Simulation summary

gaseous ScCl3(C2H4) | PBE0-D3(BJ) | dipole moment: 4.12 D | HOMO energy: -8.84 eV | theoretical HOMO-LUMO gap: 5.99 eV | zero-point energy: 149.0 kJ/mol | standard entropy at 298 K: 422 J/(mol K) | harmonic wavenumber of the strongest infrared band: 459 cm-1